Computed values

Calculations on Ba4AsBr2Cl3 (Imm2, no. 44) with LAK (remark: doubtful: it includes the strain energy of another functional's geometry) yield a ΔH_f of -2.47 eV per atom.
Calculations on SbSeBr (antimony selenobromide) (R3m, no. 160) with rev-vdW-DF2 yield an a of 4.031 Å, a unit cell dimension c of 19.39 Å, a density of 5.122 g/cm3 and a mean nearest-neighbour distance of 2.873 Å. When SbSeBr (Pnma) is measured, the density is 5.57 g/cm³ (298 K, X-ray).
With PBEsol0+SOC, we obtain for MgCd4O5 (I-4) (-2.25% uniaxial strain along [001]) a calculated smallest direct gap of 2.234 eV, an elastic strain energy of 0.698 meV/atom and a uniaxial stress (tension positive) of -0.629 GPa.
Calculations on SeS (selenium monosulfide) (P1, no. 1) (+3% (010) biaxial strain) with HSE06+D3 (remark: without LO-TO splitting) yield a highest-frequency Γ mode without LO–TO splitting of 462 1/cm.
Calculations on ZrSSe (Pmn2_1, no. 31) with r2SCAN+rVV10 yield an average volume per atom of 24.7 Å³/atom.
Calculations on CuCo5 (P-62m, no. 189) with WC yield a DOS near E_F (about ±0.2 eV) of 0.756 states/eV per atom, a spin polarisation of the electronic states near the Fermi level of -57.78 % and a largest on-site spin moment of 1.658 Bohr magnetons.
Calculations on MAX-phase Mo2GaC with PBEsol yield a ΔH_f of -0.20 eV per atom.
Calculations on HfPtS2 (R-3m, no. 166) with PBEsol yield a basal-plane ρλ of 14.11 10⁻¹⁶ Ω m² and a ρ_0 × λ (∥ c) of 11.54 10⁻¹⁶ Ω m².
With MACE-MPA-0 (machine-learned potential), we obtain for LaIrPt (Imma, no. 74) a shear modulus (VRH average) of 40.83 GPa, a Young's modulus (Voigt–Reuss–Hill average) of 112.7 GPa, a Poisson's ratio ν_H in the Hill approximation of 0.380, an aggregate compressional wave velocity V_P of 3.786 km/s, a polycrystalline transverse sound velocity of 1.667 km/s and a Debye temperature from elastic wave velocities of 207.0 K.
With PBEsol, we obtain for SrAgSeCl (P4/nmm, no. 129) an average volume per atom of 23.1 Å³/atom.
Calculations on ferroelectric lithium niobate (R3c, no. 161) (uniaxial strain ε = +2.4% along [0001]) with LDA yield a calculated E_g of 3.52 eV. Experiment gives unstrained LiNbO3 (R3c) an optical gap of 3.8 eV (single crystal, approximate, absorption edge at 330 nm).
With PBEsol, we obtain for Zr4PdAg (P4/mmm, no. 123) a DOS near E_F (about ±0.2 eV) of 0.507 states/eV per atom, a shear modulus (VRH average) of 47.81 GPa, a Young's modulus (Voigt–Reuss–Hill average) of 127.0 GPa, an elastic tensor component C11 of 192.7 GPa, an elastic tensor component C12 of 74.80 GPa and an elastic tensor component C13 of 109.1 GPa.